Computed values

[Boltzmann equation in r²SCAN+rVV10] CaI2 (calcium iodide) [No. 164]: r2SCAN BTE coherent share of κ_lat at room temperature = 1.61 %, lattice thermal conductivity anisotropy ratio κ_max/κ_min at room temperature (BTE, r2SCAN) = 4.23, 300 K lattice thermal conductivity (LTC) in the lowest-κ direction from r2SCAN Boltzmann transport calculations = 0.72 W/(m K), mean relative phonon linewidth at room temperature (BTE, r2SCAN) = 1.83 %, direction-averaged lattice contribution to the thermal conductivity at room temperature from Boltzmann transport theory at the r2SCAN level = 2.27 W/(m K)
[r²SCAN] Hf2S (dihafnium sulfide) [No. 58]: net spin moment = 0.00 μ_B/atom
[r²SCAN] Mn3Al5 [I4/mmm]: net spin moment = 0.35 μ_B/atom
[r²SCAN] Hf2ZrGaN [No. 63], (0 1 1) facet: surface energy per unit area = 2.08 J m-2
[r²SCAN] Al2GeS [No. 122]: ε(0) = 12.2
[r²SCAN+U+rVV10] CrI3 (chromium triiodide) [No. 193], (10-10) facet: surface energy per unit area = 0.12 J m-2
[r²SCAN] NdIrGe [No. 62], (2 0 1) facet: E_vac − EF = 3.35 eV
[r²SCAN] Na2ZnSi2O6 [No. 15], (0 1 0) facet: surface energy per unit area = 0.84 J m-2
[r²SCAN+U] Li5Cu2Fe5O12 [No. 5]: average volume per atom = 9.2 A^3/atom
[r²SCAN] delafossite CuInO2 [R-3m]: a-axis lattice thermal conductivity at room temperature (r2SCAN, phonon BTE) = 26.68 W/(m K), κ_lat,b (300 K, BTE, r2SCAN) = 26.68 W/(m K), lattice thermal conductivity along the c axis at room temperature (BTE, r2SCAN) = 37.55 W/(m K), phonon mean free path at 50% cumulative lattice thermal conductivity at room temperature (BTE, r2SCAN) = 150.1 nm, average LTC at room temperature excluding isotope scattering, from r2SCAN Boltzmann transport calculations = 31.08 W/(m K), relative weight of four-phonon processes in the scattering of heat-conducting phonons at room temperature (r2SCAN Boltzmann transport) = 9.1 %
[r²SCAN] Ga4GeSb2Se [No. 121]: a-axis lattice thermal conductivity at room temperature (r2SCAN, phonon BTE) = 9.15 W/(m K), κ_lat,b (300 K, BTE, r2SCAN) = 9.15 W/(m K), lattice thermal conductivity along the c axis at room temperature (BTE, r2SCAN) = 8.30 W/(m K), phonon mean free path at 50% cumulative lattice thermal conductivity at room temperature (BTE, r2SCAN) = 90.8 nm, average LTC at room temperature excluding isotope scattering, from r2SCAN Boltzmann transport calculations = 9.01 W/(m K), relative weight of four-phonon processes in the scattering of heat-conducting phonons at room temperature (r2SCAN Boltzmann transport) = 10.0 %
[r²SCAN+rVV10] MgSc2O4 [No. 74]: net spin moment = 0.00 μ_B/atom